1. Fe4Pt5Au (space group P4/mmm): r2SCAN meta-GGA magnetic moment 1.46 μB/atom
2. TiPdAs (space group Pnma): r2SCAN meta-GGA average Ti Bader charge 1.40 e, average Pd Bader charge -0.50 e, average As Bader charge -0.90 e
3. Ba6PtAu2In (space group R3): r2SCAN meta-GGA occupation n_5p per Ba atom 6.0, normalized first moment of the occupied Ba 5p projected density of states about EF -14.41 eV, occupation n_5d per Pt atom 9.5, normalized first moment of the occupied Pt 5d projected density of states about EF -3.00 eV, occupation n_5d per Au atom 9.9, normalized first moment of the occupied Au 5d projected density of states about EF -4.81 eV
4. FeV(PO4)2F2 (space group P-1): r2SCAN+U closest P–O contact distance 1.50 Å, closest V–O contact distance 1.81 Å, closest V–F contact distance 1.86 Å, closest Fe–O contact distance 1.95 Å